Calculated properties

compound; space group; system; theory; result
tetragonal AuInSeTe; P4mm; -; DFT (PBEsol); formation energy -0.15 eV atom⁻¹
tetragonal BaCa2NP; P4/mmm; at 1.5 GPa; hybrid DFT (HSE06); computed band-gap energy 0.48 eV
monoclinic B2Ge2H12N2; P2_1/c; at 1 GPa; LAK; computed direct gap Eg,dir 4.157 eV
trigonal Al3F4InS4; P3m1; -; GAM; "relative permittivity εr (electronic contribution, averaged over directions) 3.396; mean long-wavelength refractive index 1.843; refractive index difference ne − no -0.346"
monoclinic CCuNO; Cm; -; r²SCAN+rVV10; me* 1.35 m_0
Cu2CdTiTe4; I-42m; -; PET-OMat-S (machine-learned potential); lowest zone-centre optic mode frequency (negative when imaginary) 41.16 cm⁻¹
hexagonal Mg2Ni; -; -; r²SCAN+rVV10; near-Fermi-level density of states (DOS, window half-width ≈ 0.4 eV) 0.476 states/eV per atom
SrLuCuS2Se; Cmcm; -; PET-OMat-S (machine-learned potential); lowest zone-centre optic mode frequency (negative when imaginary) 37.56 cm⁻¹
orthorhombic intermetallic Cu3Co4Ni5; Pmm2; at 10 GPa; DFT (r2SCAN); "longest Co bond length in the first coordination shell 2.507 angstrom; volumetric change -4.629 %"
D022 niobium trialuminide; -; -2% biaxial strain in the (110) plane; PET-OMAD-S (machine-learned potential); average volume per atom 15.1 A^3/atom
hexagonal calcium nickel silicide CaNiSi2; P6_3/mmc; +2% uniaxial strain along [0001]; DFT (r2SCAN); mean transverse normal strain -0.231 %
hexagonal elemental nitrogen; P6_3/mmc; +2% biaxial strain in the (0001) plane, other dimensions held; r²SCAN+D3(BJ); me* 1.69 m_0